According to the study of a defect (r2SCAN+rVV10, against HSE06's band edges), interstitial H in Sn3O2F2 [C2/c] has a ΔHf of the defect at EF = E_VBM + Eg/2 in its most favorable growth limit of 1.84 eV.
According to the study of a defect (r2SCAN+rVV10, against HSE06's band edges), an interstitial H atom (Hᵢ) in Be2 Cu1 In1 Te4 [#82] has a ΔHf of the defect at EF = E_VBM + Eg/2 in its most favorable growth limit of 2.01 eV.
According to the study of a defect (r2SCAN+rVV10, against HSE06's band edges), an interstitial H atom (Hᵢ) in Bi1 Cs3 O1 [#144] has a ΔHf of the defect at EF = E_VBM + Eg/2 in its most favorable growth limit of 0.76 eV.
At the the study of a defect (r2SCAN, against HSE06's band edges) level, Fe substituting for Al (Fe_Al) in Al2 B1 Cu1 Ge1 N8 Si2 Zn1 [#7] shows a ΔHf of the defect at EF = E_VBM + Eg/2 in its most favorable growth limit of 0.36 eV.
According to the study of a defect (r2SCAN, against HSE06's band edges), N substituting for O (N_O) in olivine-type beryllium aluminate has a ΔHf of the defect at EF = E_VBM + Eg/2 in its most favorable growth limit of 1.51 eV.
At the the study of a defect (r2SCAN+rVV10, against HSE06's band edges, with one trapped carrier's self-interaction removed) level, As substituting for Se (As_Se) in Cd3 Hg1 Se4 [#215] shows a ΔHf of the defect at EF = E_VBM + Eg/2 in its most favorable growth limit of 1.41 eV.
At the the study of a defect (r2SCAN, against HSE06's band edges) level, an interstitial H atom (Hᵢ) in Li1 O2 Ta1 [#194] shows a ΔHf of the defect at EF = E_VBM + Eg/2 in its most favorable growth limit of 2.76 eV.
According to the study of a defect (r2SCAN, against HSE06's band edges, with one trapped carrier's self-interaction removed), an interstitial H atom (Hᵢ) in Ba1 Bi1 Br3 Sr2 [#123] has a ΔHf of the defect at EF = E_VBM + Eg/2 in its most favorable growth limit of 1.02 eV.
At the the study of a defect (r2SCAN+rVV10, against HSE06's band edges) level, Si substituting for P (Si_P) in Al6 As1 P5 [#5] shows a ΔHf of the defect at EF = E_VBM + Eg/2 in its most favorable growth limit of 1.25 eV.
According to the study of a defect (r2SCAN, against HSE06's band edges), Co substituting for Zn (Co_Zn) in zinc silicate [#148] has a ΔHf of the defect at EF = E_VBM + Eg/2 in its most favorable growth limit of 0.13 eV.
At the the study of a defect (r2SCAN, against HSE06's band edges, with one trapped carrier's self-interaction removed) level, a Cd-site vacancy (V_Cd) in Al1 Cd1 Mg1 N5 Si2 [#4] shows a ΔHf of the defect at EF = E_VBM + Eg/2 in its most favorable growth limit of 2.44 eV.
At the the study of a defect (r2SCAN+rVV10, against HSE06's band edges) level, Cl substituting for S (Cl_S) in Ag12 S18 Sn1 Ti5 [#143] shows a ΔHf of the defect at EF = E_VBM + Eg/2 in its most favorable growth limit of 0.14 eV.